First-principles data

AlN(000-1)–Ca2In interface by r2SCAN with HSE06 band edges (remark: this method failed its lab check) => Schottky barrier Φn 2.79 eV, Schottky barrier Φp 2.82 eV
SiGe(001)–α-FeSi2 interface by r2SCAN with HSE06 band edges => Schottky barrier Φn 0.78 eV, Schottky barrier Φp 0.26 eV
Si(111)–Zr5Si3 interface, with segregated Sc by r2SCAN with HSE06 band edges (remark: this method failed its lab check) => Schottky barrier Φn 0.37 eV, Schottky barrier Φp 0.75 eV
a-Hf0.6Ti0.4O2/Si interface by r2SCAN with hybrid band edges (remark: a learned potential made the glass; this method failed its lab check) => ΔEc (barrier for electrons) 0.725 eV, ΔEv (barrier for holes) 3.49 eV
Si(111)–ErS interface by r2SCAN with HSE06 band edges (remark: this method failed its lab check; 4f levels left out) => Schottky barrier Φn 0.33 eV, Schottky barrier Φp 0.78 eV
Ir on AlGaAs2(110) by r2SCAN with HSE06 band edges (remark: this method failed a lab check: a barrier's change between two contacts on one III–V crystal; this method failed a lab check: a barrier's change between two nitrides or other such compounds on Si or Ge) => Schottky barrier Φn 0.75 eV, Schottky barrier Φp 0.99 eV
ZnO(0001)–TiH2 interface by r2SCAN with HSE06 band edges (remark: this method failed its lab check) => Schottky barrier Φn -1.38 eV, Schottky barrier Φp 3.88 eV
TaSi2(0001) [P6422]/CaCd2Sb2(0001) [P-3m1] by r2SCAN+rVV10 with HSE06 band edges (remark: this method failed a lab check: a barrier's change between two metals on one substrate) => Schottky barrier Φn 0.53 eV, Schottky barrier Φp 0.05 eV
SrPd2(100) [Fd-3m]/NaBr(100) [Fm-3m] by r2SCAN+rVV10 with HSE06 band edges (remark: this method failed a lab check: a barrier's change between two metals on one substrate) => Schottky barrier Φn 1.26 eV, Schottky barrier Φp 4.08 eV
Sb in place of Si at the interface of NiSi2(111) on Si(111), type A, 1.95×10¹⁴ per cm² by HSE06 (remark: a nearly equal site gives another shift; a lone dopant may differ; an idealized interface; the same calculation in r2SCAN failed its lab check) => ΦBn 0.40 eV, hole barrier height 0.75 eV
4H-SiC(0001)–Nb2Se3 interface by r2SCAN with HSE06 band edges (remark: this method failed its lab check) => Schottky barrier Φn 0.59 eV, Schottky barrier Φp 2.54 eV
BP(001)–α-FeSi2 interface by r2SCAN with HSE06 band edges (remark: this method failed a lab check: a barrier's change between two contacts on one III–V crystal; this method failed a lab check: a barrier's change between two nitrides or other such compounds on Si or Ge) => Schottky barrier Φn 1.34 eV, Schottky barrier Φp 0.60 eV